Computed values

otherwise H-covered Ge(001) with a (2×1) reconstruction, reaction Cl* + H* → HCl(g) (recombinative desorption; both atoms leave one Ge atom) with both atoms from the first of two neighbouring top atoms that aren't dimerised (GeH-Cl and GeH-H), 2.56 nm² slab cell by RPBE//r2SCAN+rVV10 (remark: not checked against measurements) → reaction energy (to the separated products) 0.85 eV, reaction energy (to the adsorbed products, before desorption) 0.81 eV, desorption energy of the gaseous product 0.04 eV
hydrogenated amorphous silicon nitride (a-SiN:H, 20 at.% H, Si44N62H26 supercell), reaction Si-N + NH3 → Si-NH2 + H-N of one molecule with one Si-N bond, at one 1.79 Å bond picked for a low transition state and for a low product, with the attacked Si bonded to 1 H and 3 N, and the leaving N to 1 H and 2 Si at angles of 109° and 136° to the bond by r2SCAN on r2SCAN+rVV10 geometries (remark: barely checked against measurements; the glass is a bond-switching model; probably about 0.2 eV too low, to judge by coupled cluster on molecules; includes a lasting rearrangement of the glass) → transition-state energy (relative to the free gas and the empty glass) 0.43 eV
wurtzite ZnO with Mg on 8.33% of the cation sites, stress-free, one quasi-random Zn44Mg4O48 cell by r2SCAN+rVV10 → mean Born effective charge of Zn (perpendicular to c) 2.07 e, mean Born effective charge of Zn (along c) 2.12 e, mean Born effective charge of Mg (perpendicular to c) 1.91 e, mean Born effective charge of Mg (along c) 1.99 e, mean Born effective charge of O (perpendicular to c) -2.05 e, mean Born effective charge of O (along c) -2.11 e
Sn(NMe2)4 adsorbed on α-cristobalite SiO2(101) with 2.4 OSiMe3 and 2.4 OH per nm², coverage 0.61 per nm², reacted: split into SnC4H12N2 (unbound), C2H6N (on Si) and C3H9N (with CH3 from the surface, unbound), 2 Sn-N bonds opened by r2SCAN+rVV10 (remark: not checked against measurements; one of several forms of this termination; other products may be lower) → reactive adsorption energy from the gas (negative if exothermic) -1.45 eV
gas-phase ligand exchange between Rh(CH2CHCH2)3 and SiH2Cl2 to form Rh(CH2CHCH2)2Cl and SiH2ClCH2CHCH2 by transition-state theory with Eckart tunneling on r2SCAN-D4//ωB97X-D3(BJ) (remark: not checked against measurements; part of the path wasn't followed, so the barrier may be higher) → log10 of the rate constant in cm³ molecule⁻¹ s⁻¹ (100 °C, high-pressure limit) -27.0, log10 of the rate constant in cm³ molecule⁻¹ s⁻¹ (200 °C, high-pressure limit) -24.6, log10 of the rate constant in cm³ molecule⁻¹ s⁻¹ (300 °C, high-pressure limit) -23.0, log10 of the rate constant in cm³ molecule⁻¹ s⁻¹ (400 °C, high-pressure limit) -21.8
single Ru atom adsorbed on Cu(100) with 1/4 of the top-layer Cu atoms replaced by Ru by RPBE (remark: not checked against measurements; the program warned about an electronic state; the slab's magnetism may be an artefact; the added element's arrangement is assumed) → hopping diffusion barrier in the easiest direction 1.013 eV
cubic Sc2O3 [Ia-3], N–vacancy pair moving on the O sublattice, path: the lowest for long-range travel, charge +1 by DFT-r2SCAN (remark: not checked against measurements) → migration barrier 1.53 eV
clean ruthenium (0001) surface, reaction Ru(tmm)(CO)3 → Ru(tmm)(CO)2* + CO* (Ru(tmm)(CO)3 = tricarbonyl(trimethylenemethane)ruthenium) at a full inhibitor layer of pyridine (bound by pyridine → pyridine*; 2.5 per nm²), surface cell area 1.57 nm², p = 10 Pa by transition-state theory on r2SCAN+rVV10 (remark: not checked against measurements; from a constrained structure, not a true saddle; the inhibitors move aside, over an unknown barrier; the top may be a constrained point on the way into the layer; with estimated vibrations) → log10 of the net rate per site in s⁻¹, ignoring competing reactions (150 °C) -10.9, log10 of the net rate per site in s⁻¹, ignoring competing reactions (250 °C) -9.1, log10 of the net rate per site in s⁻¹, ignoring competing reactions (350 °C) -7.9
monoclinic HfO2, space group P21/c, film constrained in plane to the (101) net of the polar phase, biaxially strained by +1%, in its own energetically favored orientation by HSE06 on r2SCAN+rVV10 geometries (remark: not checked against measurements; the monoclinic phase is strongly distorted) → energy relative to the polar Pca21 film 27.1 meV per formula unit
atomic Cl adlayer on Al-terminated RuAl(100), simulation cell of 1.07 nm² in the surface plane by r2SCAN+rVV10//rev-vdW-DF2 (remark: not checked against measurements; the surface itself rearranges; at best metastable in rev-vdW-DF2) → mean formation energy per adsorbate (12.1 per nm², against Cl2(g)) -1.90 eV
c-Si, (Cr_i + B_Si) complex, charge 0, spin 5/2, about C3v symmetry, nucleus: Si with 4 Si at 2.34 to 2.46 Å and 1 Cr at 2.48 Å, 2.48 Å from the atom with the most spin, mean of 3 alike by DFT-HSE06 → net spin on the atom (in its Voronoi cell) 0.108 electrons, net s spin on the atom (in its PAW sphere) -0.004 electrons, net p spin on the atom (in its PAW sphere) 0.021 electrons, net d spin on the atom (in its PAW sphere) 0.009 electrons
gaseous VOBr2, name: dibromooxovanadium by ωB97M-V//ωB97X-D3(BJ) (remark: not checked against measurements; unsure, as CCSD(T) disagrees) → adiabatic ionization energy 9.87 eV, anion vertical detachment energy 3.49 eV
adsorbate-free Co(0001), surface Co atom (bonded to H and 9 Co, and to As of the adsorbate; 0.1 Å above the adsorbate-free surface's top heavy atom) beside reacted AsH3 (split into As (on Co) and 3 × H (on Co)), at a coverage of 1.19/nm² by PBEsol ΔSCF on r2SCAN+rVV10 geometries (remark: its lab check passed, but had no case like this; other products may be lower; about the mean of a spin-split line) → core-level Co 2p3/2 binding-energy shift (relative to the substrate's own line) -0.15 eV
gaseous PtBr2(CO)2, name: dibromodicarbonylplatinum by B2GP-PLYP-D3(BJ)//ωB97X-D3(BJ) (remark: not checked against measurements) → vertical ionization energy 9.52 eV, adiabatic ionization energy 9.19 eV, vertical electron affinity 1.05 eV, adiabatic electron affinity 1.94 eV, anion vertical detachment energy 2.88 eV
OH adsorbed on Si-terminated ZrSi2(021) (axes c < a < b) by RPBE//rev-vdW-DF2 (remark: the same calculation in rev-vdW-DF2 missed its lab check) → formation energy (against H2O(g) and H2(g)) -1.03 eV
cubic Al1 Ni1 [Pm-3m], Ar_i defect, Ar(g) → Ar at the minimum-energy site, neighbors: 4 Ni, 2 Al by r2SCAN+rVV10 on rescaled r2SCAN geometries (remark: not checked against measurements; the small cell strains the interstitial, raising its energy) → solution energy (without zero-point energy) 11.70 eV, solution energy (with zero-point energy from r2SCAN) 11.75 eV